Simulation summary

We ran DFT (LDA) on NiIrMn<sub>6</sub>N<sub>2</sub> (P4/mmm, tetragonal) (P = 2.5 GPa) and found that its density of states within about 0.2 eV of the Fermi level is 1.138 states/eV per atom. We ran rev-vdW-DF2 on Ti2CuAl (Cmmm) (+1.2% uniaxial strain along [100]) and found that its density of states within about 0.2 eV of the Fermi level is 1.089 states/eV per atom and its mean Fermi velocity is 2.887 10⁵ m/s.